Computed values

Task: estimate the r2SCAN meta-GGA result for SrAu9Zn2 (space group I41/amd).
Answer: Re εr at 633 nm wavelength -17 and ε2 at 633 nm 7.5

Q: What does r2SCAN meta-GGA give for rhombohedral Tl2Pd3Se2 (space group R-3m, no. 166)?
A: The Re εr at 633 nm wavelength is 1.8 and the ε2 at 633 nm is 9.7.

Q: What does r2SCAN meta-GGA give for tetragonal SnTiFe2 (space group P4/mmm, no. 123)?
A: The Re εr at 633 nm wavelength is -3.5 and the ε2 at 633 nm is 19.

Q: What does r2SCAN meta-GGA give for monoclinic Ga2Sr2Ge (space group C2/m, no. 12)?
A: The Re εr at 633 nm wavelength is 3.1 and the ε2 at 633 nm is 17.

Q: What does r2SCAN meta-GGA give for rhombohedral Al3FeHf2 (space group R-3m, no. 166)?
A: The Re εr at 633 nm wavelength is 0.78 and the ε2 at 633 nm is 17.

Q: What does r2SCAN meta-GGA give for tetragonal Pd7GeSb2 (space group I4/mmm, no. 139)?
A: The Re εr at 633 nm wavelength is -6.8 and the ε2 at 633 nm is 20.

Task: estimate the r2SCAN meta-GGA result for orthorhombic ZnRu4Ta3 (space group Pmmm, no. 47).
Answer: Re εr at 633 nm wavelength 16 and ε2 at 633 nm 28

Task: estimate the r2SCAN meta-GGA result for hexagonal Pt7Ca10Ge3 (space group P6_3/mcm, no. 193).
Answer: Re εr at 633 nm wavelength -6.4 and ε2 at 633 nm 16

Task: estimate the r2SCAN meta-GGA result for tetragonal Cu2Pt9Ta (space group P4/mmm, no. 123).
Answer: Re εr at 633 nm wavelength -8.0 and ε2 at 633 nm 39

Task: estimate the r2SCAN meta-GGA result for Ca2CuZn7 (space group P-4m2).
Answer: Re εr at 633 nm wavelength -21 and ε2 at 633 nm 9.2

Task: estimate the r2SCAN meta-GGA result for tetragonal Al2PdY3 (space group P4/mmm, no. 123).
Answer: Re εr at 633 nm wavelength -0.70 and ε2 at 633 nm 24

Q: What does r2SCAN meta-GGA give for tetragonal AlTiMn2 (space group P4/mmm, no. 123)?
A: The Re εr at 633 nm wavelength is 3.9 and the ε2 at 633 nm is 19.

Task: estimate the r2SCAN meta-GGA result for orthorhombic Cu5Pd6S (space group Immm, no. 71).
Answer: Re εr at 633 nm wavelength -5.5 and ε2 at 633 nm 20

Q: What does r2SCAN meta-GGA give for orthorhombic AlGa2PdCa (space group Imm2, no. 44)?
A: The Re εr at 633 nm wavelength is -10 and the ε2 at 633 nm is 21.

Task: estimate the r2SCAN meta-GGA result for rhombohedral Ta2CAs (space group R3m, no. 160).
Answer: Re εr at 633 nm wavelength 4.4 and ε2 at 633 nm 15

Task: estimate the r2SCAN+rVV10 result for monoclinic Ni2MgCa3 (space group C2/m, no. 12).
Answer: Re εr at 633 nm wavelength -5.5 and ε2 at 633 nm 9.4